[PBE0-D3(BJ)//ωB97X-D3(BJ)] gas-phase dissociative electron attachment e⁻ + Ta(OMe)4 → Ta(OMe)3⁻ + OCH3 (remark: not checked against measurements): thermochemical onset at 0 K = 4.11 eV